cubic Sc2O3 [Ia-3], vacancy of Sc next to interstitial H, charge 0, on the Sc site with 6 O at 2.08 to 2.16 Å, atom: O with 1 H at 0.98 Å and 3 Sc at 2.15 to 2.24 Å, 1.0 Å from the defect by HSE06 ΔSCF on r²SCAN geometries (remark: such values missed their lab check) -> change in oxygen 1s binding energy from its perfect-crystal value 1.53 eV
gas-phase reaction Mo(MeCp)(CO)(NO) + Si(NH2)(OSiH3)3 → MoH(NHSi(OSiH3)3)(MeCp)(CO)(NO), second reactant: a molecular model of an amino group on oxide; surface modeled: silicon oxynitride by transition-state theory with Eckart tunneling on PW6B95-D3(BJ)//ωB97X-D3(BJ) (remark: not checked against measurements; overstated, as the saddle lies below the reactants; the pair may be trapped as a complex) -> base-10 logarithm of the limiting high-pressure rate constant k∞ in cm³ molecule⁻¹ s⁻¹ at 100 °C -15.2, base-10 logarithm of the limiting high-pressure rate constant k∞ in cm³ molecule⁻¹ s⁻¹ at 200 °C -15.8, base-10 logarithm of the limiting high-pressure rate constant k∞ in cm³ molecule⁻¹ s⁻¹ at 300 °C -16.1, base-10 logarithm of the limiting high-pressure rate constant k∞ in cm³ molecule⁻¹ s⁻¹ at 400 °C -16.3
Si(110), with one H on each top Si atom, then modified (added HF: 0.8 per nm²), recoil ejection of F from the surface, kick along the outward normal to the F atom, which has 1 F-Si bond to the surface and is outermost, 1.25 nm² cell at 0 K by r²SCAN molecular dynamics (remark: this method missed its lab check on differences between elements' cohesive energies) -> threshold recoil energy Eth 7.06 eV, ratio of the threshold recoil energy Tth to the fixed-atom removal energy E_rem 1.16
the aqueous cleavage of the Si-H bond of SiH(OH)2-H by HF, 3 further explicit waters, etchant at 1 mol/L, associative path by PBE0-D3(BJ)/SMD//B3LYP-D4 (remark: this method missed its lab check) -> ΔG of the reactant complex vs. separated reactants (25 °C) 14.5 kJ/mol, Gibbs activation energy ΔG‡ of TS1 measured from the separate reactants (2 H transfers with formation of the Si-F bond, 25 °C) 49.4 kJ/mol, ΔGIM relative to the sum of the isolated reactants (adduct intermediate, T = 25 °C) 42.2 kJ/mol, ΔG‡ of TS2 (Si–H scission with H transfer, 25 °C) measured from the separated reactants 59.8 kJ/mol, ΔG of the product complex vs. separated reactants (25 °C) -86.0 kJ/mol
protonolysis reaction TiI4(g) + CH3SH(g) → Ti(CH3S)I3(g) + HI(g) by PBE0-D3(BJ)//ωB97X-D3(BJ) (remark: the same calculation in ωB97M-V missed its lab check on activation energies) -> Δ‡H at 298 K (singlet PES, referenced to separated reactants) 55.3 kJ/mol
wurtzite GaN with Ca on 16.7% of the cation sites and Si on 16.7% of the cation sites, (0001) film at -2% biaxial strain, one quasi-random Ga32Ca8Si8N48 cell, uniform polarization reversal through the layered hexagonal structure by HSE06 on r²SCAN+rVV10 geometries -> calculated band gap (at the transition state) 1.84 eV
7 atomic layers of N-terminated rocksalt TiN(111) sandwiched between B20 CoSi(001) electrodes, listed from the bottom up, matched at 5:12:5 surface cells, strained by up to 2.4%, each crystal's close-packed rows turned from the last one's by 7° then 7° by DFT-r2SCAN (remark: this method missed its lab check; an idealized interface) -> lower-interface work of adhesion, CoSi/TiN 1.66 J m-2
carborundum [F-43m, No. 216], undissociated screw dislocation with interstitial Li at its core,, Burgers vector 1/2⟨110⟩, line along ⟨110⟩, core structure: glide set, reconstructed with a double period, one defect per 12.3 Å of line by HSE06 on r²SCAN geometries (remark: not checked against measurements) -> most stable charge state at the dislocation core with the Fermi level at mid-gap 1 e, equilibrium charge state q in the bulk for EF = E_VBM + Eg/2 1 e, ε(+1/0) − E_VBM,bulk at the core 1.86 eV, ε(0/-1) − E_VBM,bulk at the core 2.02 eV
the gas-phase ligand exchange AlH2(CH3) + SiH4 → AlH3 + SiH3CH3 by ωB97X-D3(BJ) -> Al-H bond length in the first product (bond formed by the reaction) 1.59 Å, MBO(Al–H) for the new bond in the first product 0.95, Al Hirshfeld charge (first product) 0.49 e, length of the newly formed Si–C bond in the second product 1.87 Å, Mayer bond index for the Si-C bond formed in the second product 1.10, charge on the silicon centre in the second product by Hirshfeld partitioning 0.31 e
gallium mononitride, nearest-neighbor Zn_{Ga}–Ca_{Ga} pair, charge -1, spin 1/2, about Cs symmetry, nucleus: N with 2 Ga at 1.92 Å, 1 Zn at 2.03 Å and 1 Ca at 2.23 Å, with the most spin by DFT-HSE06 -> p-orbital spin population in the atom's PAW sphere 0.507 electrons
Ru [Fm-3m], in compression along [111], other stresses relaxed by DFT-r2SCAN -> dilatation ΔV/V0 at an applied compressive strain of 0.8% -0.5 %, dilatation ΔV/V0 at an applied compressive strain of 2% -1.2 %, dilatation ΔV/V0 at an applied compressive strain of 4% -2.3 %
the aqueous cleavage of the Si-N bond of Si(NH2)(OH)2-N(SiH3)2 (a cluster model of silicon nitride) by HF with H3PO4, 3 further explicit waters, etchant at 1 mol/L, its parts already together, associative path by ωB97M-V/SMD//B3LYP-D4 (remark: this method missed its lab check) -> ΔG of the product complex vs. separated reactants (25 °C) -65.8 kJ/mol
aluminium arsenide, Ta_{Al} defect, charge +2 by DFT-HSE06 (remark: from a small supercell, whose images affect the defect strongly) -> direction-independent on-site spring constant k of tantalum 17.7 eV/Å²
tantalum diboride [P6/mmm, No. 191], vacancy-assisted Ni migration, on Ta's site, paired with a vacancy of Ta by DFT-r2SCAN -> Bader charge on Ni at the saddle point 0.05 e, transition-state nickel magnetic moment 0 Bohr magnetons, V_rel (saddle point) 0.7 Å^3, closest Ni-B contact in the saddle-point configuration 2.04 Å, closest Ni-Ta contact in the saddle-point configuration 2.53 Å
aqueous cleavage of the Si-O bond of Si(CH3)(OH)2-OSiH3 (a cluster model of a low-k organosilicate) by water (helped by acetic acid), 3 further explicit waters, etchant at 1 mol/L, associative path by LC-ωPBE-D3(BJ)/SMD//B3LYP-D4 (remark: this method missed its lab check; the change with temperature is unreliable) -> log10 of the per-bond transition state theory rate in s⁻¹ at 80 °C in 1 M etchant -2.3
3-atom palladium nucleus on the clean ZrN(100) surface, lowest form found, unreacted with the surface by r²SCAN+rVV10 (remark: this method missed its lab check; the flat form isn't level) -> binding energy per atom relative to isolated adatoms (positive = bound) 0.30 eV, reaction energy for cluster(N) → cluster(N−1) + isolated adatom, all adsorbed 0.41 eV, energy released per atom on forming the adsorbed cluster from free gas-phase atoms (positive if exothermic) 3.78 eV